Calculated properties

formula, space group, case, method, remark, result
Hf-Cd compound HfCd, No. 129, -, r²SCAN, doubtful, average band velocity magnitude at EF 5.009 10⁵ m/s
La-Au compound La₂Au, No. 225, -, HSE, doubtful, average band velocity magnitude at EF 3.974 10⁵ m/s
Zr-Al compound ZrAl, No. 63, in the unit cell of ZrSi, WC, doubtful, average band velocity magnitude at EF 3.692 10⁵ m/s
Pd-In-Ag-Cu compound PdInAgCu, No. 99, in the unit cell of PdAuAgCu, optB88-vdW, doubtful, average band velocity magnitude at EF 7.815 10⁵ m/s
Ba-La compound Ba₃La, No. 187, in the unit cell of Ba₃Sr, GGA-PBEsol, doubtful, average band velocity magnitude at EF 1.833 10⁵ m/s
Pt-Ag-Zn compound Pt₂AgZn, No. 123, -, AM05, doubtful, average band velocity magnitude at EF 9.227 10⁵ m/s
V-Ni-Ag compound VNi₂Ag, No. 123, -, r²SCAN, doubtful, average band velocity magnitude at EF 3.004 10⁵ m/s
Ta-Ni-Al compound TaNi₂Al, No. 123, -, DFT-LDA, doubtful, average band velocity magnitude at EF 4.387 10⁵ m/s
L10 AuCu, -, "[001] axis strained by -2.4%, remaining dimensions unchanged", HSE, doubtful, average band velocity magnitude at EF 12.65 10⁵ m/s
TeS, No. 194, -, GGA-PBEsol, doubtful, average band velocity magnitude at EF 6.478 10⁵ m/s
Ti-In compound TiIn, No. 51, -, GGA-PBEsol, -, average band velocity magnitude at EF 2.261 10⁵ m/s; G_Hill 48.14 GPa; Young's modulus (Voigt–Reuss–Hill average) 125.1 GPa; νH 0.300; isotropic aggregate VP 4.816 km/s; S-wave velocity of the polycrystalline material 2.576 km/s
Mg-Mo-Rh compound MgMoRh₂, No. 123, -, HSE, doubtful, average band velocity magnitude at EF 6.185 10⁵ m/s
L12 CrPt₃, -, under biaxial strain of -1.5% in the (001) plane, r²SCAN, doubtful, average band velocity magnitude at EF 3.130 10⁵ m/s
Cu-Zn-Ga compound CuZn₂Ga, No. 123, -, vdW-DF3-opt1, doubtful, average band velocity magnitude at EF 9.475 10⁵ m/s
CaZrPd2, P4/mmm, -, GGA-PBEsol, doubtful, average band velocity magnitude at EF 4.370 10⁵ m/s
lanthanum aluminum silicide (LaAlSi), No. 187, in the unit cell of LaAlGe, HISS, doubtful, average band velocity magnitude at EF 4.640 10⁵ m/s
Li-Cu compound LiCu₃, No. 221, under +1.2% shear between [110] and [001], WC, doubtful, average band velocity magnitude at EF 7.368 10⁵ m/s
Mg-Sn compound MgSn, No. 221, -, GGA-PBEsol, doubtful, average band velocity magnitude at EF 13.04 10⁵ m/s
Ca-Au compound Ca₂Au, No. 139, in the unit cell of Ca₂Rh, TM, -, average band velocity magnitude at EF 4.901 10⁵ m/s
Rh-Sn compound RhSn, No. 194, -, HISS, doubtful, average band velocity magnitude at EF 9.861 10⁵ m/s
Ni-Au-In compound Ni₂AuIn, No. 123, -, WC, doubtful, average band velocity magnitude at EF 3.848 10⁵ m/s
Ru-Li-Zn compound RuLiZn₂, No. 123, -, r²SCAN, doubtful, average band velocity magnitude at EF 5.300 10⁵ m/s
Mg-Ca compound Mg₃Ca, No. 221, -, r²SCAN, doubtful, average band velocity magnitude at EF 7.988 10⁵ m/s
W-Ru-Ag compound W₂RuAg, No. 65, -, HSE, doubtful, average band velocity magnitude at EF 6.243 10⁵ m/s
Al-Y-Ga-Sn compound AlYGaSn, No. 47, -, r²SCAN, -, average band velocity magnitude at EF 7.436 10⁵ m/s; ħω_p (directional average) 5.879 eV; ⟨ρλ⟩ (orientational average) 14.66 10⁻¹⁶ Ω m²
1T-PtTe₂, -, -, LDA (VWN), doubtful, average band velocity magnitude at EF 5.089 10⁵ m/s
lanthanum nickel silicide (LaNi₂Si), No. 166, -, rSCAN, -, average band velocity magnitude at EF 4.537 10⁵ m/s
W-Ru-Cu compound W₂RuCu, No. 65, -, SOGGA11, doubtful, average band velocity magnitude at EF 4.560 10⁵ m/s
Pd-Cu compound Pd₃Cu, No. 221, -, rev-vdW-DF2, doubtful, average band velocity magnitude at EF 3.161 10⁵ m/s
Sr-Ir-Zn compound Sr₂IrZn, No. 160, -, r²SCAN, doubtful, average band velocity magnitude at EF 4.134 10⁵ m/s
copper silver boride (Cu₂AgB), No. 160, -, vdW-DF3-opt2, doubtful, average band velocity magnitude at EF 5.644 10⁵ m/s
MgScSi2, P4/mmm, on the lattice of MgScGe2, DFT-LDA, doubtful, average band velocity magnitude at EF 5.987 10⁵ m/s